Compound  Symmetry  Case  Theory  Remark  Result
beta-Ga2O3  C2/m  H–C complex (H_i–C_O), charge +1, on the O site with 3 Ga at 1.84 to 1.94 Å, atom: O with 1 H at 1.05 Å, 3 Ga at 1.91 to 2.13 Å and 1 O at 2.48 Å, 1.0 Å from the defect  r2SCAN ΔSCF  such values missed their lab check  core-level O 1s binding-energy shift (relative to the same site in the perfect crystal) 1.82 eV; core-level O 1s binding-energy shift (relative to the mean over O's sites in the perfect crystal) 1.94 eV; initial-state part of the O 1s shift (relative to the same site in the perfect crystal) 1.68 eV; final-state (screening) part of the O 1s shift (relative to the same site in the perfect crystal) 0.14 eV
H-passivated Si(100)-2×1 surface made up of H–Si–Si–H dimers  -  band of the Si-H stretch of SiH bonded to three Si (3 modes per cell) at the reacting site before the step Si-H* + Hf(NEtMe)4 → Si-Hf(NEtMe)3* + HNEtMe, supercell cross-section 1.2 nm²  r2SCAN+rVV10  -  mean length of the stretching bonds 1.493 Å; Cartesian force constant between the bond's two atoms (along the bond) 16.1 eV/Å²
wet-etch reaction in which liquid water breaks the Si-Si bond of silicon modeled as a Si(SiH3)(OH)F-SiH3 cluster  -  in pure water, 3 extra waters treated explicitly, associative pathway other than the most favorable one found  PBE0-D3(BJ)/SMD//B3LYP-D4  this method missed its lab check  Gibbs energy barrier at 25 °C (largest rise from the reactants or any minimum reached first) 81.6 kJ/mol
isolated neutral P–Cl diatomic system  -  lowest potential curve found, separated-atom asymptote set to zero  scalar-relativistic ωB97M-V  not checked against measurements  interaction energy (1 Å apart) 72.76 eV; interaction energy (1.1 Å apart) 45.66 eV; interaction energy (1.2 Å apart) 27.27 eV; interaction energy (1.3 Å apart) 15.27 eV; interaction energy (1.4 Å apart) 7.597 eV; interaction energy (1.5 Å apart) 2.786 eV
surface reaction CH4(a) → CH3(a) + H(a) on the Si termination of hexagonal MoSi2(10-11)  -  -  r2SCAN+rVV10//rev-vdW-DF2  not checked against measurements  reaction energy (each species adsorbed separately) -0.51 eV
InGaZnO4 (amorphous, low density, 4.75 g/cm³)  -  O atom (of a hydroxyl; neighbours Ga at 1.97 Å (which has 4 O), In at 2.24 Å (5 O), Zn at 2.31 Å (5 O); H at 0.966 Å; 0.97 Å from the defect) at interstitial H (charge +1; as a hydroxyl; nearest metals Ga at 2.4 Å, In at 2.6 Å, Zn at 2.8 Å, Ga at 3.2 Å and Zn at 3.3 Å)  r2SCAN with half a core hole  such values missed their lab check; a learned potential made the glass  shift of the onset of the O K-edge absorption (relative to the same atom without the defect) 2.11 eV; shift of the centroid of the O K-edge absorption (relative to the same atom without the defect) 1.05 eV
NbAs  I41md  freestanding 1.18-nm-thick (001)-oriented thin film, 8 atomic layers thick, inequivalent surfaces, Nb-terminated top covered by an ordered nitrogen overlayer at 8.3 atoms nm⁻², T = 300 K, current ∥ the more conductive in-plane ⟨100⟩ axis  DFT (r2SCAN)  not checked against measurements  ballistic conductance per width 6.26 G₀/nm; ballistic conductance per cross-sectional area 0.411 ×10¹⁵ S/m²; ratio to the bulk's ballistic conductance per area 8.15; ratio to the bulk's conductivity (at the same constant relaxation time) 6.30
rutile-structured TiO2 with Ti-site co-substitution of 1 Y and 1 Ta per 8-f.u. supercell  -  T = 0 K, single domain, strain fixed at the zero-stress geometry, most favorable configuration found, SG Cm, ideal rutile cell axes, a ≤ b  r2SCAN+rVV10 with PBEsol's Born charges and ε∞  this method missed its lab check; the cell is polar, so this may be a frozen ferroelectric's response; undoped rutile TiO2 comes out much too soft  permittivity between fields of ±1 MV/cm (along b) 127; polarization induced by 1 MV/cm (along b, in the stiffer sense) 10.74 μC/cm²; energy density stored at 1 MV/cm (along b, in the stiffer sense) 4.84 J/cm³; polarization induced by 1 MV/cm (along b, in the softer sense) 11.62 μC/cm²; energy density stored at 1 MV/cm (along b, in the softer sense) 5.02 J/cm³
the aqueous conversion of [Cu(C2H3N)(H2O)3]⁺ (distorted tetrahedral, singlet, ligand bound by 1 N) to [Cu(C2H3N)(H2O)]⁺ (linear, singlet, ligand bound by 1 N)  -  balanced by liquid water; ligand, in any protonation state: acetonitrile  r2SCAN-D4/SMD//B3LYP-D4 with no outer waters  not checked against measurements  standard Gibbs energy change at 25 °C 11.5 kJ/mol
cubic zinc-blende AlN with 16.7% of the cations substituted by Mg and 8.33% by V  -  unstressed, disorder represented by a single Al36Mg8V4N48 quasirandom cell  r2SCAN+rVV10  -  volume per cation site 21.69 Å³
OH-terminated α-cristobalite SiO2(101) bearing 4.9 single Si–OH groups per square nanometer  -  Br atom (bonded to Al) of intact adsorbed AlBr3, surface coverage 0.61 nm⁻²  r2SCAN on r2SCAN+rVV10 geometries  -  Bader charge of Br (ground state) -0.77 e; Bader charge of Br (with the core hole, counting its charge) 0.06 e; adsorbate's gain of Bader electrons with the core hole (which overstates the charge transfer) 0.06
amorphous HfO2 surface bearing 6.7 OH groups per nm²  -  reaction Ti(NMe2)4 → Ti(NMe2)3* + NMe2* (Ti(NMe2)4 = tetrakis(dimethylamido)titanium), cell footprint 1.19 nm², gas pressure set to 10 Pa  transition-state theory on ωB97M-V//r2SCAN+rVV10  r2SCAN+rVV10 missed its lab check on sticking probabilities; a lower path may exist; includes a rearrangement of the surface; one patch of a glass that a learned potential made; the product can fall back, so it assumes a further step that takes 1 s; with estimated vibrations  log10 of the net rate per site in s⁻¹, ignoring competing reactions (150 °C) -10.6; log10 of the net rate per site in s⁻¹, ignoring competing reactions (250 °C) -11.5; log10 of the net rate per site in s⁻¹, ignoring competing reactions (350 °C) -12.7; log10 of the net rate per site in s⁻¹, ignoring competing reactions (450 °C) -13.6
[Mg(OH)2(H2O)4](aq) (distorted O_h, singlet) → [Mg(OH)2(H2O)3](aq) (TBP, singlet)  -  mass-balanced with liquid-phase water  r2SCAN-D4/SMD//B3LYP-D4 with no outer waters  not checked against measurements  standard Gibbs energy change at 25 °C -8.8 kJ/mol
AlN  -  H–B complex (H_i–B_Al), charge -1, Cs symmetry, local vibrational mode: the highest of 5, mainly a stretch of B-H  DFT (r2SCAN)  -  share of the mode's kinetic energy (on the defect's H) 0.95; share of the mode's kinetic energy (on the defect's B) 0.05; angle of the motion from the c axis (for the defect's H) 71 degrees
cyclo[C(C(C)2)CCC(CH3)(O)CHCH] adsorbed on Ru(10-11)  -  -  rev-vdW-DF2  this method missed its lab check  formation energy (against CH4(g), H2O(g) and H2(g)) 10.31 eV
amorphous In-Zn oxide (In:Zn = 1:1)  -  O atom (bonded to 2 In and 2 Zn; 2.98 Å from the defect) at an O vacancy (charge 0; the missing O was bonded to 2 In and 1 Zn; nearest metals In at 1.7 Å, Zn at 1.7 Å, In at 1.8 Å, Zn at 3.4 Å and Zn at 3.5 Å)  LAK on r2SCAN geometries  such values missed their lab check; a learned potential made the glass  quadrupole coupling C_Q of ¹⁷O 1.42 MHz